According to r²SCAN with HSE06 band edges, Ti_Cu in Cu2O [Pn-3m, #224] (remark: this method missed its lab check on levels) has a zero phonon line (hole capture at charge 0) of 1.16 eV, a relaxation energy (hole capture at charge 0) of 0.53 eV and a classical barrier to nonradiative capture (hole capture at charge 0) of 0.19 eV. At the GGA-PBEsol level, a kink in the close-packed A ledge with a square microfacet on the (111) surface plane of Ir [Fm-3m, #225] (unreconstructed, from the vicinal (9 7 13) surface with kinks 6.8 Å apart and terraces 9.1 Å wide) shows a lowering of the kink energy by relaxation of 98 meV and a number of missing neighbours per kink (within 3.25 Å, beyond the straight step's) of 1. According to transition-state theory on PBE0-D3(BJ), the gas-phase reaction Ru(Me-amd)2 + H2O → Ru(OH)(Me-amd) + HMe-amd (Me-amd: N,N'-dimethylacetamidinato) (remark: not checked against measurements; the saddle lies below the separated products; the barrier from the reactants' complex may be much higher) has a log10 of the rate per molecule in s⁻¹ under 100 Pa of the co-reactant (300 °C) of -2.0 and a log10 of the rate per molecule in s⁻¹ under 100 Pa of the co-reactant (400 °C) of -0.2. According to HSE06-D3(BJ) on r²SCAN+rVV10 geometries, a single CH4 molecule on unsupported monolayer h-BN with a naphthalene-shaped ten-atom nanopore whose 8 edge atoms are singly H-passivated (the relaxed defect's two sides differ, and one is called the upper) (remark: r2SCAN+rVV10 missed its lab check on the few such cases measured; partly strain, at r2SCAN+rVV10's lattice constant) has a barrier to pass through the sheet from its deepest physisorption well of 0.58 eV. At the r²SCAN level, an O atom (bonded to 2 Ga and 1 Zn; 2.85 Å from the defect) at an O vacancy (charge +2; the missing O was bonded to 2 Ga and 1 Zn; nearest metals Ga at 1.7 Å, Ga at 2.0 Å, Zn at 2.3 Å, Ga at 2.6 Å and Ga at 2.7 Å) in amorphous Ga-Zn oxide (Ga:Zn = 1:1) (remark: such values missed their lab check; a learned potential made the glass) shows a quadrupole coupling C_Q of ¹⁷O of 5.80 MHz and a field-gradient asymmetry η of 0.27. At the r²SCAN+rVV10 on rescaled r²SCAN geometries level, N_i in Ti5Si3 [P63/mcm, #193] (most stable site, N next to 6 Ti, N taken from N2 gas) (remark: not checked against measurements) shows a solution energy (without zero-point energy) of -4.07 eV and a solution energy (with zero-point energy from r2SCAN) of -4.06 eV. At the PBEsol on r²SCAN geometries level, W interstitial migration in IrSi [Pnma, #62] (axes b < a < c) (remark: not checked against measurements) shows a migration barrier (along [010]) of 1.55 eV, a migration barrier (within the (100) plane) of 1.55 eV, a migration barrier (in all three dimensions) of 1.56 eV and a solution energy at the highest saddle (against bulk W) of 5.17 eV. At the r²SCAN level, an N vacancy with added H near the interface of Si3N4 on Si(001) (2.1 Å into the amorphous Si3N4 from interface 1) (remark: one site in one model; a metastable level in HSE06; the passivant doesn't stay bonded at the defect; the defect moves or rebonds away from this site; the same calculation in HSE06 missed its lab check) shows a transition level above valence band of Si (+2/+1) of 0.61 eV. According to r²SCAN+rVV10, O3 adsorbed on bare 4H-SiC(11-20) (coverage 0.93 per nm², intact) (remark: at best metastable, as a reacted form is lower in r2SCAN+rVV10) has a net Bader charge on the adsorbate of -1.40 e and a vacuum level shift on adsorption of 0.31 eV. According to ωB97M(2) with measured sublimation enthalpies and rev-vdW-DF2's formation energy of the solid, the overall reaction MoF5(g) + (13/4) SiH3N(CH3)2(g) = MoSi2(s) + (5/4) SiF4(g) + (13/4) HN(CH3)2(g) + (13/4) H2(g) (remark: the same calculation in ωB97M-V missed its lab check) has a reaction enthalpy at 298 K of -7.79 eV. According to r²SCAN with half a core hole, an O atom (neighbours Zn at 2.01 Å (which has 4 O), In at 2.09 Å (5 O), In at 2.14 Å (6 O)) in In-Ga-Zn oxide (amorphous, 3:1:2 metal atomic ratio) (defect-free, quenched sample 7, 1 eV broadening, energy scale calibrated to ZnO's measured peak) (remark: such values missed their lab check; a learned potential made the glass) has an onset of the O K-edge absorption (where the cross-section reaches 0.25 Mb) of 530.75 eV, a centroid of the O K-edge absorption (over 528 to 548 eV) of 538.26 eV, a peak energy of the O K-edge absorption (1st of 4 peaks) of 533.6 eV, a peak energy of the O K-edge absorption (2nd of 4 peaks) of 537.6 eV, a peak energy of the O K-edge absorption (3rd of 4 peaks) of 542.1 eV and a peak energy of the O K-edge absorption (4th of 4 peaks) of 547.2 eV. At the optB86b-vdW on r²SCAN geometries level, Cr diffusion via vacancies in TaSi2 [P6222, #180] (on Ta's site, paired with a vacancy of Ta) (remark: not checked against measurements) shows a solute-vacancy binding energy (positive if they attract) of 0.24 eV. According to harmonic transition-state theory on r²SCAN+rVV10//rev-vdW-DF2, the reaction SiH3N(CH3)2* → SiH2N(CH3)2* + H* on Ni-terminated δ-Ni2Si(100) (axes b < a < c) precovered with 3.8 N(CH3)2 per nm² (1.05 nm² cell) (remark: the same calculation in rev-vdW-DF2 missed its lab check on clean surfaces' barriers; the surface itself rearranges; the layer rearranges into a higher form than its reference, and a lower one may exist; may be too fast, as any rise to the separated fragments isn't counted) has a log10 of the forward rate constant in s⁻¹ (200 °C) of 11.9, a log10 of the forward rate constant in s⁻¹ (300 °C) of 12.2, a log10 of the forward rate constant in s⁻¹ (400 °C) of 12.3 and a log10 of the reaction probability per collision from the gas (300 °C, if the layer doesn't block it) of 0.0. According to ωB97X-D3(BJ), the gas-phase oxidative addition Rh(C2H4)Cp + Cl2 → Rh(C2H4)CpCl2 has a Cl-Cl distance (broken bond, in the product) of 3.27 Å, a Cl-Cl Mayer bond order (broken bond, in the product) of 0.00, a Rh-Cl distance (shorter new bond in the product) of 2.32 Å, a Rh-Cl Mayer bond order (shorter new bond in the product) of 0.84, a Rh-Cl distance (longer new bond in the product) of 2.34 Å and a Rh-Cl Mayer bond order (longer new bond in the product) of 0.85. At the HSE06-D3(BJ)//r²SCAN+rVV10 level, the etch step CF4(g) → CF3 (on 1 Al and 1 O) + F (on 1 Al) (CF4 breaking its C-F bond) on unterminated a-Al2O3 slab (1.11 nm² cell) (remark: not checked against measurements; one patch of a glass that a learned potential made) shows an adsorption energy before reaction (negative if bound) of -0.21 eV and a reaction energy (from the separated reactants to the product) of -2.32 eV. At the HSE level, O vacancy with 2 added F atoms near the amorphous La2O3/amorphous HfO2 interface (0.5 Å into the amorphous HfO2 from interface 1) (remark: one site in one model; its depth differs with its charge) shows a net spin moment (charge state +4) of 2 μB and a largest Hirshfeld spin of one atom, on O (charge state +4) of 0.69 μB. At the HSE level, an In dangling bond (backed by two P and one O) with Si in place of the In near the interface of Al2O3 on In-terminated InP(001) (0.4 Å into the InP from interface 1, the upper cation-terminated (001) face of InP against Al2O3) (remark: one site in one model) shows a net spin moment (charge state -1) of 1 μB, a length of the Si atom's shortest bond, to P (charge state -1) of 2.351 Å, an intrinsic atomic orbital (IAO) charge of the Si atom (charge state -1) of 0.09 e and a largest Hirshfeld spin of one atom, on Si (charge state -1) of 0.52 μB. At the GGA-PBEsol level, the band of the symmetric N-H stretch of weakly hydrogen-bonded NH2 bonded to Si (5 modes per cell) at the reacting site before the step N-MoF5* + N2H4 → N-MoF4(NHNH2)* + HF (earlier: MoF6 binds at N-H and loses F as HF; one surface proton had also moved) on β-Si3N4(0001) with 6.0 NH2 and 6.0 NH per nm² (1.5 nm² cell) (remark: not checked against measurements; rough, from few k-points) shows an infrared intensity (per cell, summed over both in-plane directions) of 460 km/mol. At the GGA-PBEsol level, Ruddlesden-Popper Ba5Zr4O13 (stress-free, space group C2/c, the ideal Ruddlesden-Popper cell's axes a ≤ b) (remark: not checked against measurements; its symmetry isn't settled) shows a mean bond angle at the anions that join octahedra of 173.4 degrees and a largest deviation of a cell angle from 90° of 0.1 degrees. At the r²SCAN level, the Al_Ga–Ti_Ga pair in β-Ga2O3 (charge +1, on the Ga site with 6 O at 1.94 to 2.07 Å) (remark: such values missed their lab check) shows an initial-state O 1s binding-energy shift from the perfect crystal (one atom 1.2 Å from the defect's centre) of 0.90 eV, an initial-state O 1s binding-energy shift from the perfect crystal (one atom 1.4 Å from the defect's centre) of 0.39 eV, an initial-state O 1s binding-energy shift from the perfect crystal (mean over 2 atoms 2.4 Å from the defect's centre) of 0.24 eV, an initial-state O 1s binding-energy shift from the perfect crystal (one atom 2.5 Å from the defect's centre, the lower in value of 2 sorts there) of 0.47 eV, an initial-state O 1s binding-energy shift from the perfect crystal (one atom 2.5 Å from the defect's centre, the higher in value of 2 sorts there) of 0.82 eV and an initial-state O 1s binding-energy shift from the perfect crystal (one atom 3.2 Å from the defect's centre, the lower in value of 2 sorts there) of 0.13 eV. According to HSE06 + transition-state theory with r²SCAN prefactors, substitutional hydrogen on an oxygen site, H_O, in amorphous indium tungsten zinc oxide (In:W:Zn = 3:1:2) (mean over sites) (remark: a learned potential made the glass; not checked against measurements) has a log10 of the lowest-barrier hop's rate per second (charge +1, H moves among the metals, at 100 °C) of -4.9, a log10 of the lowest-barrier hop's rate per second (charge +1, H moves among the metals, at 250 °C) of 0.1 and a log10 of the lowest-barrier hop's rate per second (charge +1, H moves among the metals, at 400 °C) of 2.9. At the HSE level, the Hf_Y–V_O pair in cubic Y2O3 (in its lowest form at each charge) (remark: not checked against measurements) shows a change in formation energy at a hydrostatic volume change of -1.5% (charge +1, Fermi level at the valence band top) of -91 meV, a change in formation energy at a hydrostatic volume change of +1.5% (charge +1, Fermi level at the valence band top) of 82 meV, a change in formation energy at -2% biaxial strain in the (001) plane in the most favourable orientation (charge +1, Fermi level at the valence band top) of -114 meV, a change in formation energy at +2% biaxial strain in the (001) plane in the most favourable orientation (charge +1, Fermi level at the valence band top) of 146 meV, a change in formation energy at -1% strain under uniaxial stress along [110] in the most favourable orientation (charge +1, Fermi level at the valence band top) of -39 meV and a change in formation energy at +1% strain under uniaxial stress along [110] in the most favourable orientation (charge +1, Fermi level at the valence band top) of 4 meV. At the RPBE level, a single zirconium atom on the (100) face of silver (remark: the same calculation in r2SCAN+rVV10 missed its lab check on barriers) shows a hopping diffusion barrier in the easiest direction of 0.585 eV and a barrier for exchange with a surface atom of 0.228 eV. According to GGA-PBEsol, SrTiO3 (perovskite, 8 f.u. cell, 1 Ca in place of Sr, 1 Hf in place of Ti) (one quasi-random cell, stress-free) (remark: not checked against measurements; the perovskite cell's tilts and polarity may come from its cation order) has an energy relative to 0.875 perovskite SrTiO3 + 0.125 perovskite CaHfO3 of 63.8 meV per formula unit.